Simulation summary

We ran r²SCAN on MgMnAu4 (P4/mmm) and found that its energy of formation is -0.38 eV/atom. When La₂Ni₃PtGa₄ intermetallic (P-4m2) is calculated with r²SCAN, the states at the Fermi level is 0.67 per eV per atom. When Nb₄RhIr₃ intermetallic (Pmmm) is calculated with r²SCAN (remark: metallic, and in good metals electrons carry most of the heat), the bulk over shear modulus is 2.61, the longitudinal sound speed is 5.38 km/s, the transverse sound speed is 2.71 km/s, the mean sound speed is 3.04 km/s, the Debye temperature is 361 K and the minimum lattice thermal conductivity is 0.96 W/(m K). We ran r²SCAN on TiPt₇ intermetallic (I4/mmm) and found that its electrons per atom (filled shells, Ti 3d) is 2.7, its band centre from the Fermi level (filled shells, Ti 3d) is -3.26 eV, its electrons per atom (filled shells, Pt 5d) is 8.9 and its band centre from the Fermi level (filled shells, Pt 5d) is -3.64 eV. When CaYGa3 (Cmcm) is calculated with r²SCAN, the volume is 23.3 Å³/atom. When Cr1 N2 Se2 (C2/m) is calculated with r2SCAN+rVV10, the plasma frequency is 0.64 eV, the rms Fermi velocity is 2.13 ×10⁵ m/s, the resistivity times mean free path is 288 ×10⁻¹⁶ Ω m², the lowest plasma frequency is 0.02 eV, the highest plasma frequency is 1.03 eV and the resistivity times mean free path along best axis is 122 ×10⁻¹⁶ Ω m². We ran r2SCAN+U+rVV10 shifted to the HSE06 gap on the potassium calcium vanadium chloride K₂CaVCl₆ (Fm-3m) and found that its refractive index at long wavelengths is 1.67, its electronic permittivity is 2.79, its refractive index at 589 nm is 1.69, its Abbe number is 44, its onset of direct absorption at 1 per μm is 5.22 eV and its computed onset above band gap is 1.06 eV. When the sodium indium chromium oxide Na₂InCrO₄ (P2/m) is calculated with r2SCAN+U shifted to the HSE06 gap, the onset of direct absorption at 1 per μm is 4.65 eV, the computed onset above band gap is 0.40 eV, the onset of direct absorption at 10 per μm is 5.05 eV, the direct absorption at 589 nm is 0.00 per μm and the efficiency of an ideal solar cell 0.5 μm thick by direct absorption is 0.0 %.